compound	system	functional	remark	initial-state O 1s binding-energy shift (relative to its element's mean in the defect-free film) [eV]	initial-state O 1s binding-energy shift (relative to the same atom without the defect) [eV]
low-density amorphous structure of InGaZnO4 at 5.53 grams per cubic centimetre	O atom (neighbours Ga at 1.83 Å (which has 4 O), In at 2.03 Å (6 O), In at 2.13 Å (5 O); 3.92 Å from the defect) at interstitial H (charge -1; as H on metal; nearest metals Ga at 1.5 Å, Ga at 2.5 Å, Ga at 2.6 Å, Zn at 3.2 Å and Ga at 3.4 Å)	r²SCAN	not checked against measurements; a learned potential made the glass; usually not the lowest form at this charge; includes a lasting rearrangement of the glass; without the cell's charged background, about 0.2 eV higher per unit of positive charge; with the core hole its sign may differ	-0.28	-1.15